Computed values

[transition-state theory on rev-vdW-DF2//r²SCAN+rVV10] bare Mo(110) surface, reaction RuCp2 → Ru(C5H5)* + C5H5* (RuCp2 = bis(cyclopentadienyl)ruthenium), surface cell area 1.12 nm², p = 10 Pa (remark: this method missed its lab check on sticking probabilities; a higher saddle may lie on the way; crowded by its periodic images; the adsorbed molecule has a nearly broken bond; with estimated vibrations): log10 of the rate constant from the adsorbed state in s⁻¹ at 250 °C = 2.7
[r²SCAN] ruthenium metal (P6₃/mmc, hexagonal), substitutional P on the Ru site at the maximum of the generalized stacking fault energy (GSFE) curve for 1/3[11̄00] slip on the (0001) plane (remark: not checked against measurements): ΔE_seg (site adjacent to the fault plane, nearest position, negative = segregation favored) = -0.676 eV, change in fault energy per 1% of sites, estimated for a dilute random solid solution = -30.5 mJ/m²
[r²SCAN + Landauer transport] Ir-site Al at a CsCl-type IrAl asymmetrical GB (Σ75, (3 4̄ 0)/(2 1̄1 10), 52.2°), 1.49 antisites per square nanometer, most stable of the structures examined (remark: this method missed its lab check on pure metals' clean boundaries; includes any change in the boundary's own structure; may not be converged): ΔRA relative to the clean boundary = -1 fΩ m²
[HSE] tetragonal stannous oxide, lithium substitutional on tin (LiSn), each chemical potential set to the energy per atom of the pure element (remark: an unsure finite-size correction; not checked against measurements): defect formation energy at mid-gap = -1.80 eV, q minimizing the formation energy E_f(q) at EF = Eg/2 above the VBM = -1 e, ΔEf(q = -1) with the Fermi energy at the VBM = -1.63 eV